Q: What does scalar-relativistic r2SCAN give for an isolated pair of neutral B and Ga atoms (lowest electronic state found)?
A: The highest occupied orbital energy (0.8 Å apart) is -6.01 eV, the highest occupied orbital energy (0.9 Å apart) is -5.88 eV, the highest occupied orbital energy (1 Å apart) is -5.65 eV, the highest occupied orbital energy (1.1 Å apart) is -5.38 eV, the highest occupied orbital energy (1.2 Å apart) is -5.73 eV and the highest occupied orbital energy (1.3 Å apart) is -5.75 eV.

Q: What does scalar-relativistic r2SCAN give for an isolated pair of neutral Ag and Sb atoms (lowest electronic state found)?
A: The highest occupied orbital energy (1.4 Å apart) is -5.20 eV, the highest occupied orbital energy (1.5 Å apart) is -5.38 eV, the highest occupied orbital energy (1.6 Å apart) is -5.51 eV, the highest occupied orbital energy (1.8 Å apart) is -5.40 eV, the highest occupied orbital energy (2 Å apart) is -5.32 eV and the highest occupied orbital energy (2.2 Å apart) is -5.30 eV.

Q: What does scalar-relativistic r2SCAN give for an isolated pair of neutral Si and Xe atoms (lowest electronic state found)?
A: The highest occupied orbital energy (0.25 Å apart) is -2.66 eV, the highest occupied orbital energy (0.3 Å apart) is -2.91 eV, the highest occupied orbital energy (0.35 Å apart) is -2.47 eV, the highest occupied orbital energy (0.4 Å apart) is -1.92 eV, the highest occupied orbital energy (0.45 Å apart) is -2.17 eV and the highest occupied orbital energy (0.5 Å apart) is -3.18 eV.

Task: estimate the scalar-relativistic r2SCAN result for a single gas-phase pair of neutral He and Pt atoms (putative electronic ground state).
Answer: highest occupied orbital energy (1.4 Å apart) -5.36 eV, highest occupied orbital energy (1.5 Å apart) -5.18 eV, highest occupied orbital energy (1.6 Å apart) -5.02 eV, highest occupied orbital energy (1.8 Å apart) -5.36 eV, highest occupied orbital energy (2 Å apart) -5.29 eV and highest occupied orbital energy (2.2 Å apart) -5.27 eV

Task: estimate the scalar-relativistic r2SCAN result for a single gas-phase pair of neutral Kr and Tc atoms (putative electronic ground state).
Answer: highest occupied orbital energy (1.3 Å apart) -4.98 eV, highest occupied orbital energy (1.4 Å apart) -4.77 eV, highest occupied orbital energy (1.5 Å apart) -4.23 eV, highest occupied orbital energy (1.6 Å apart) -3.84 eV, highest occupied orbital energy (1.8 Å apart) -3.33 eV and highest occupied orbital energy (2 Å apart) -3.02 eV

Task: estimate the scalar-relativistic r2SCAN result for an isolated pair of neutral Co and Ru atoms (lowest electronic state found).
Answer: highest occupied orbital energy (0.3 Å apart) -3.91 eV, highest occupied orbital energy (0.35 Å apart) -4.23 eV, highest occupied orbital energy (0.4 Å apart) -4.80 eV, highest occupied orbital energy (0.45 Å apart) -4.93 eV, highest occupied orbital energy (0.5 Å apart) -4.77 eV and highest occupied orbital energy (0.6 Å apart) -4.57 eV

Q: What does scalar-relativistic r2SCAN give for an isolated pair of neutral Ag and I atoms (lowest electronic state found)?
A: The highest occupied orbital energy (2.4 Å apart) is -6.08 eV.

Task: estimate the scalar-relativistic r2SCAN result for a single gas-phase pair of neutral Xe and Os atoms (putative electronic ground state).
Answer: highest occupied orbital energy (0.9 Å apart) -5.22 eV, highest occupied orbital energy (1 Å apart) -5.39 eV, highest occupied orbital energy (1.1 Å apart) -5.33 eV, highest occupied orbital energy (1.2 Å apart) -4.82 eV, highest occupied orbital energy (1.3 Å apart) -5.31 eV and highest occupied orbital energy (1.4 Å apart) -5.13 eV

Q: What does scalar-relativistic r2SCAN give for an isolated pair of neutral Si and Co atoms (lowest electronic state found)?
A: The highest occupied orbital energy (1.1 Å apart) is -3.67 eV, the highest occupied orbital energy (1.2 Å apart) is -3.94 eV, the highest occupied orbital energy (1.3 Å apart) is -3.93 eV, the highest occupied orbital energy (1.4 Å apart) is -3.64 eV, the highest occupied orbital energy (1.5 Å apart) is -4.48 eV and the highest occupied orbital energy (1.6 Å apart) is -4.58 eV.

Task: estimate the scalar-relativistic r2SCAN result for a single gas-phase pair of neutral Sb and Os atoms (putative electronic ground state).
Answer: highest occupied orbital energy (1.5 Å apart) -4.70 eV, highest occupied orbital energy (1.6 Å apart) -5.11 eV, highest occupied orbital energy (1.8 Å apart) -4.97 eV, highest occupied orbital energy (2 Å apart) -4.73 eV and highest occupied orbital energy (2.2 Å apart) -4.60 eV

Task: estimate the scalar-relativistic r2SCAN result for a single gas-phase pair of neutral F and Si atoms (putative electronic ground state).
Answer: highest occupied orbital energy (0.1 Å apart) -2.51 eV, highest occupied orbital energy (0.125 Å apart) -2.63 eV, highest occupied orbital energy (0.15 Å apart) -1.80 eV, highest occupied orbital energy (0.2 Å apart) -5.16 eV, highest occupied orbital energy (0.25 Å apart) -6.36 eV and highest occupied orbital energy (0.3 Å apart) -6.01 eV

Q: What does scalar-relativistic r2SCAN give for a single gas-phase pair of neutral Kr and Re atoms (putative electronic ground state)?
A: The highest occupied orbital energy (3.75 Å apart) is -4.79 eV.

Task: estimate the scalar-relativistic r2SCAN result for a single gas-phase pair of neutral Os and Pt atoms (putative electronic ground state).
Answer: highest occupied orbital energy (1.6 Å apart) -4.57 eV, highest occupied orbital energy (1.8 Å apart) -4.56 eV, highest occupied orbital energy (2 Å apart) -4.47 eV and highest occupied orbital energy (2.2 Å apart) -4.48 eV

Q: What does scalar-relativistic r2SCAN give for a single gas-phase pair of neutral Li and Se atoms (putative electronic ground state)?
A: The highest occupied orbital energy (0.35 Å apart) is -2.46 eV, the highest occupied orbital energy (0.4 Å apart) is -2.60 eV, the highest occupied orbital energy (0.45 Å apart) is -2.92 eV, the highest occupied orbital energy (0.5 Å apart) is -3.39 eV, the highest occupied orbital energy (0.6 Å apart) is -4.08 eV and the highest occupied orbital energy (0.7 Å apart) is -4.25 eV.

Task: estimate the scalar-relativistic r2SCAN result for an isolated pair of neutral C and Pb atoms (lowest electronic state found).
Answer: highest occupied orbital energy (0.2 Å apart) -2.94 eV, highest occupied orbital energy (0.25 Å apart) -3.13 eV, highest occupied orbital energy (0.3 Å apart) -4.31 eV, highest occupied orbital energy (0.35 Å apart) -5.17 eV, highest occupied orbital energy (0.4 Å apart) -5.45 eV and highest occupied orbital energy (0.45 Å apart) -5.92 eV

Q: What does scalar-relativistic r2SCAN give for a single gas-phase pair of neutral Ne and Si atoms (putative electronic ground state)?
A: The highest occupied orbital energy (1.4 Å apart) is -4.18 eV, the highest occupied orbital energy (1.5 Å apart) is -4.26 eV, the highest occupied orbital energy (1.6 Å apart) is -4.33 eV, the highest occupied orbital energy (1.8 Å apart) is -4.46 eV, the highest occupied orbital energy (2 Å apart) is -4.58 eV and the highest occupied orbital energy (2.2 Å apart) is -4.67 eV.

Q: What does scalar-relativistic r2SCAN give for an isolated pair of neutral Ne and Kr atoms (lowest electronic state found)?
A: The highest occupied orbital energy (1 Å apart) is -3.69 eV, the highest occupied orbital energy (1.1 Å apart) is -3.62 eV, the highest occupied orbital energy (1.2 Å apart) is -3.59 eV, the highest occupied orbital energy (1.3 Å apart) is -3.67 eV, the highest occupied orbital energy (1.4 Å apart) is -4.00 eV and the highest occupied orbital energy (1.5 Å apart) is -4.64 eV.

Q: What does scalar-relativistic r2SCAN give for a single gas-phase pair of neutral Ar and Lu atoms (putative electronic ground state)?
A: The highest occupied orbital energy (2.2 Å apart) is -2.34 eV, the highest occupied orbital energy (2.4 Å apart) is -2.37 eV, the highest occupied orbital energy (2.6 Å apart) is -2.37 eV, the highest occupied orbital energy (2.8 Å apart) is -2.44 eV, the highest occupied orbital energy (3 Å apart) is -2.49 eV and the highest occupied orbital energy (3.25 Å apart) is -2.53 eV.

Task: estimate the scalar-relativistic r2SCAN result for a single gas-phase pair of neutral Br and Ag atoms (putative electronic ground state).
Answer: highest occupied orbital energy (1.3 Å apart) -6.61 eV, highest occupied orbital energy (1.4 Å apart) -6.49 eV, highest occupied orbital energy (1.5 Å apart) -6.41 eV, highest occupied orbital energy (1.6 Å apart) -6.38 eV, highest occupied orbital energy (1.8 Å apart) -6.37 eV and highest occupied orbital energy (2 Å apart) -6.39 eV

Task: estimate the scalar-relativistic r2SCAN result for a single gas-phase pair of neutral Ar and Ag atoms (putative electronic ground state).
Answer: highest occupied orbital energy (0.6 Å apart) -2.12 eV, highest occupied orbital energy (0.7 Å apart) -3.44 eV, highest occupied orbital energy (0.8 Å apart) -3.46 eV, highest occupied orbital energy (0.9 Å apart) -3.52 eV, highest occupied orbital energy (1 Å apart) -3.57 eV and highest occupied orbital energy (1.1 Å apart) -3.61 eV

Task: estimate the scalar-relativistic r2SCAN result for a single gas-phase pair of neutral H and Se atoms (putative electronic ground state).
Answer: highest occupied orbital energy (0.05 Å apart) -7.61 eV, highest occupied orbital energy (0.07 Å apart) -7.58 eV, highest occupied orbital energy (0.1 Å apart) -7.55 eV, highest occupied orbital energy (0.125 Å apart) -7.50 eV, highest occupied orbital energy (0.15 Å apart) -7.44 eV and highest occupied orbital energy (0.2 Å apart) -7.35 eV

Q: What does scalar-relativistic r2SCAN give for a single gas-phase pair of neutral Cr and Sb atoms (putative electronic ground state)?
A: The highest occupied orbital energy (2.2 Å apart) is -5.27 eV and the highest occupied orbital energy (2.4 Å apart) is -5.14 eV.

Q: What does scalar-relativistic r2SCAN give for a single gas-phase pair of neutral Cd and Hf atoms (putative electronic ground state)?
A: The highest occupied orbital energy (2.6 Å apart) is -4.20 eV and the highest occupied orbital energy (2.8 Å apart) is -4.08 eV.

Q: What does scalar-relativistic r2SCAN give for a single gas-phase pair of neutral Ti and In atoms (putative electronic ground state)?
A: The highest occupied orbital energy (0.6 Å apart) is -3.87 eV, the highest occupied orbital energy (0.7 Å apart) is -3.43 eV, the highest occupied orbital energy (0.8 Å apart) is -2.69 eV, the highest occupied orbital energy (0.9 Å apart) is -2.57 eV, the highest occupied orbital energy (1 Å apart) is -2.66 eV and the highest occupied orbital energy (1.1 Å apart) is -4.02 eV.